| Formula | Symmetry | Functional | Remark | Debye temperature ΘD from the average sound velocity [K] |
|---|---|---|---|---|
| NbAuPd | Cmme, no. 67 | DFT-PBEsol | doubtful: it relaxed to a cell whose proportions differ from the given one's by over 8% | 246.7 |
| NaAsTe2 | R-3m, no. 166 | DFT-PBEsol | - | 215.7 |